At the harmonic transition-state theory on optB88-vdW//rev-vdW-DF2 level, the reaction ZrCpCl3* + Al(CH3)3* → Al(CH3)3Cl* + ZrCpCl2* on Al-terminated D023-ZrAl3(110) (remark: the same calculation in rev-vdW-DF2 missed its lab check on barriers; only an estimate, as no saddle converged) shows a log10 of the forward rate coefficient in s⁻¹ per surface site at 200 °C, for unit coverages of the reactants of 6.4, a log10 of the forward rate coefficient in s⁻¹ per surface site at 300 °C, for unit coverages of the reactants of 7.5, a log10 of the forward rate coefficient in s⁻¹ per surface site at 400 °C, for unit coverages of the reactants of 8.3 and a log10 of the reverse rate constant in s⁻¹ at 300 °C, per site at unit coverages of 6.8.
At the harmonic transition-state theory on RPBE//rev-vdW-DF2 level, the reaction Ir(EtCp)(cod)* + O* → Ir(EtCp)* + cyclo[CH(O)CH2CH2CHCHCH2CH2CH]* on Ir(211) (cod: 1,5-cyclooctadiene) (remark: an adsorbate's ring lies on the surface, and has nearly left its metal; the barrier may be far too high, as the path may not begin at the reactant's lowest pose; only an estimate, as no saddle converged) shows a log10 of the forward rate coefficient in s⁻¹ per surface site at 200 °C, for unit coverages of the reactants of -13.1, a log10 of the forward rate coefficient in s⁻¹ per surface site at 300 °C, for unit coverages of the reactants of -8.2, a log10 of the forward rate coefficient in s⁻¹ per surface site at 400 °C, for unit coverages of the reactants of -4.8 and a log10 of the reverse rate constant in s⁻¹ at 300 °C, per site at unit coverages of -19.7.
According to harmonic transition-state theory on RPBE//rev-vdW-DF2, the reaction AlH3(N(CH3)3)* → AlH3* + N(CH3)3* on Al-terminated Al3Ti(110) precovered with 6.4 I per nm² (1.4 nm² cell) (remark: an adsorbed state may be short-lived; the layer has a lower arrangement that the search missed; only an estimate, as no saddle converged; may be too fast, as any rise to the separated fragments isn't counted; the reactant is unbound in this method, so this means little) has a decadic logarithm of the forward rate coefficient in s⁻¹ at 200 °C of 10.2, a decadic logarithm of the forward rate coefficient in s⁻¹ at 300 °C of 11.0 and a decadic logarithm of the forward rate coefficient in s⁻¹ at 400 °C of 11.6.
At the harmonic transition-state theory on r2SCAN+rVV10//rev-vdW-DF2 level, SiClOCH3(ads) → SiOCH3(ads) + Cl(ads) on HfSi(210) (Si termination, b < c < a setting) (remark: the same calculation in rev-vdW-DF2 missed its lab check on barriers) shows a decadic logarithm of the forward rate coefficient in s⁻¹ at 200 °C of 11.4, a decadic logarithm of the forward rate coefficient in s⁻¹ at 300 °C of 11.7, a decadic logarithm of the forward rate coefficient in s⁻¹ at 400 °C of 11.8 and a log10 of the reverse rate constant in s⁻¹ at 300 °C, per site at unit coverages of 9.6.
At the harmonic transition-state theory on RPBE//rev-vdW-DF2 level, the step Rh(CH2CHCH2)3* + H* → Rh(CH2CHCH2)2* + CH3CHCH2* on Rh(111) with a preadsorbed H coverage of 5.1 nm⁻² (1.57 nm² cell) (remark: a lower path, on which other bonds change too, may exist; the path may rise further; only an estimate, as no saddle converged; may be too fast, as any rise to the separated fragments isn't counted) shows a log10 of the forward rate coefficient in s⁻¹ per surface site at 200 °C, for unit coverages of the reactants of 5.6, a log10 of the forward rate coefficient in s⁻¹ per surface site at 300 °C, for unit coverages of the reactants of 6.7 and a log10 of the forward rate coefficient in s⁻¹ per surface site at 400 °C, for unit coverages of the reactants of 7.4.
According to harmonic transition-state theory on optB88-vdW//rev-vdW-DF2, the H-transfer step from adsorbed CH3CH(CH2)OH to the Pt(111) surface, CH3CH(CH2)OH* → CH3C(CH2)OH* + H* (remark: the same calculation in rev-vdW-DF2 missed its lab check on barriers) has a decadic logarithm of the forward rate coefficient in s⁻¹ at 200 °C of 11.0, a decadic logarithm of the forward rate coefficient in s⁻¹ at 300 °C of 11.5, a decadic logarithm of the forward rate coefficient in s⁻¹ at 400 °C of 11.8 and a log10 of the reverse rate constant in s⁻¹ at 300 °C, per site at unit coverages of 7.5.
According to harmonic transition-state theory on rev-vdW-DF2, the elementary step SiH2Cl2* → SiH2Cl* + Cl* on the Si termination of Mo3Si(110) at 5.9 nm⁻² I precoverage (1.35 nm² cell) (remark: this method missed its lab check on clean surfaces' barriers; an adsorbed state may be short-lived; the saddle has no imaginary mode on a rigid slab; the layer rearranges into a higher form than its reference, and a lower one may exist; DFT didn't follow the whole path) has a decadic logarithm of the forward rate coefficient in s⁻¹ at 200 °C of -8.5, a decadic logarithm of the forward rate coefficient in s⁻¹ at 300 °C of -5.1 and a decadic logarithm of the forward rate coefficient in s⁻¹ at 400 °C of -2.7.
At the harmonic transition-state theory on rev-vdW-DF2 level, the elementary step Cu(dmap)2* → Cu(CH3N(CH3)CH2CH(CH2)O)(dmap)* + H* over Al-terminated θ-phase CuAl2(001) carrying 2.7 C2H5 nm⁻² (1.83 nm² cell, dmap: 1-dimethylamino-2-propoxide) (remark: this method missed its lab check on clean surfaces' barriers; the surface itself rearranges; an adsorbed state may be short-lived; may be too fast, as any rise to the separated fragments isn't counted) shows a decadic logarithm of the forward rate coefficient in s⁻¹ at 200 °C of -1.5, a decadic logarithm of the forward rate coefficient in s⁻¹ at 300 °C of 1.1 and a decadic logarithm of the forward rate coefficient in s⁻¹ at 400 °C of 2.9.
At the harmonic transition-state theory on rev-vdW-DF2 level, the elementary step Si2Cl6* → SiCl2SiCl3* + Cl* on the Si termination of NbSi2(10-12) at 5.2 nm⁻² Br precoverage (1.53 nm² cell) (remark: this method missed its lab check on clean surfaces' barriers; the surface itself rearranges; DFT didn't follow the whole path; may be too fast, as any rise to the separated fragments isn't counted) shows a decadic logarithm of the forward rate coefficient in s⁻¹ at 200 °C of 2.1, a decadic logarithm of the forward rate coefficient in s⁻¹ at 300 °C of 3.8 and a decadic logarithm of the forward rate coefficient in s⁻¹ at 400 °C of 5.0.
According to harmonic transition-state theory on r2SCAN+rVV10//rev-vdW-DF2, TaCl* → Ta* + Cl* on Al-terminated Al3Ta(110) with 17.2 Al/nm² preadsorbed (1.4 nm² cell) (remark: the same calculation in rev-vdW-DF2 missed its lab check on clean surfaces' barriers; the surface itself rearranges; a lower path, on which other bonds change too, may exist) has a decadic logarithm of the forward rate coefficient in s⁻¹ at 200 °C of -3.4, a decadic logarithm of the forward rate coefficient in s⁻¹ at 300 °C of -0.6 and a decadic logarithm of the forward rate coefficient in s⁻¹ at 400 °C of 1.5.
According to harmonic transition-state theory on r2SCAN+rVV10//rev-vdW-DF2, O2* dissociation to 2 O* on Ru(0001) + 1.3 hfac/nm² (1.59 nm² cell, hfac: hexafluoroacetylacetonate) (remark: the same calculation in rev-vdW-DF2 missed its lab check on clean surfaces' barriers; an adsorbed state may be short-lived; it may split as it lands; no saddle was found on the path) has a decadic logarithm of the forward rate coefficient in s⁻¹ at 200 °C of 12.9, a decadic logarithm of the forward rate coefficient in s⁻¹ at 300 °C of 13.0 and a decadic logarithm of the forward rate coefficient in s⁻¹ at 400 °C of 13.1.
According to harmonic transition-state theory on r2SCAN+rVV10//rev-vdW-DF2, the surface reaction SiH3SiH2SiH2_ads → SiH2SiH2_ads + SiH3_ads at the Co/Si-terminated (110) surface of CoSi2 (remark: the same calculation in rev-vdW-DF2 missed its lab check on barriers; a bond is so stretched that an adsorbate may be little more than its pieces; the barrier may be far too high, as the path may not begin at the reactant's lowest pose; no saddle, as the path falls straight to the products) has a decadic logarithm of the forward rate coefficient in s⁻¹ at 200 °C of 7.4, a decadic logarithm of the forward rate coefficient in s⁻¹ at 300 °C of 8.3 and a decadic logarithm of the forward rate coefficient in s⁻¹ at 400 °C of 8.9.